Simulation summary

We ran MACE-MPA-0 (machine-learned potential) on intermetallic RuRhCo8 (#156) (+1% strain applied along the [11-20] axis) and found that its volume per atom is 11.8 Å3/atom.

When corundum-type In2O3 (R-3c) is calculated with DFT (r2SCAN), the calculated density is 7.188 g/cm³, the mean nearest-neighbour distance is 2.134 angstrom, the lattice constant a is 5.519 angstrom, the cell length c is 14.59 angstrom and the d_min(In–any atom) is 2.134 angstrom. Experiment gives it a density of 7.31 g/cm³ (rhombohedral) and a = 5.487, c = 14.51 Å (α, corundum).

When ordered Sn0.75Si0.25O2 (#65) (+3% strain applied along the [001] axis) is calculated with DFT-PBE (remark: without LO-TO splitting), the highest-frequency Γ mode without LO–TO splitting is 750 cm⁻¹.

We ran DFT (LDA) on Sb4Se3Te3 (Pm) and found that its calculated smallest valence-to-conduction band gap at the same k-point is 0.478 eV.

We ran DFT-PBEsol on the yttrium indium gallium oxide Y2InGaO6 (#187) and found that its volume per atom is 13.2 Å3/atom.

When ZrTiNb2N4 (R3m) (-1% biaxial strain in the (0001) plane) is calculated with MS2, the density of states N(E) averaged over approximately E_F ± 0.2 eV is 0.406 states/eV per atom.

We ran rev-vdW-DF2 on H12N6NiO4 (#12) (+3.6% strain applied along the [010] axis) and found that its largest on-site spin moment is 1.449 μ_B, its strain energy is 0.510 meV per atom and its stress along the uniaxial loading direction (positive for tension) is 0.980 GPa.

When ordered W0.5Mo0.5N (#164) is calculated with rSCAN, the density of states N(E) averaged over approximately E_F ± 0.2 eV is 0.434 states/eV per atom and the mean Fermi speed is 7.432 10⁵ m/s.

We ran DFT-PBEsol on HfO8Si3 (#10) and found that its CBM effective mass is 0.75 m_0.

When rock salt vanadium carbide (#225) is calculated with GFN1-xTB (tight binding), the bulk modulus B is 213 GPa.

When the lead cadmium sulfide PbCdS2 (#156) is calculated with DFT-PBE, the direction-averaged hole mass m_h (harmonic mean) is 0.794 m_0.

We ran DFT-PBE on GePb5Sn2 (#25) ((001) plane strained biaxially by +3%) and found that its volume per atom is 40.5 Å3/atom.